{"formula": "anatase HfO2", "sg": "I41/amd", "xc": "revPBE", "remark": "doubtful: it includes the strain energy of another functional's geometry", "relative energy vs. the P21/c polymorph [meV atom⁻¹]": -25.79}
{"formula": "tetragonal WO3", "sg": "P4/ncc", "xc": "AM05", "remark": "doubtful: it includes the strain energy of another functional's geometry", "relative energy vs. the P21/c polymorph [meV atom⁻¹]": 2.25}
{"formula": "anatase-type ZrO2", "sg": "I41/amd", "xc": "rigid-ion Morse (force field)", "relative energy vs. the P21/c polymorph [meV atom⁻¹]": 43.11}